With HSE06, we obtain for Y2Ag2HfZrS8 (C2/m) a formation energy of -1.64 eV per atom. With PBEsol, we obtain for Mg3Hg2Zn3S8 (P3m1) a formation energy of -0.85 eV per atom.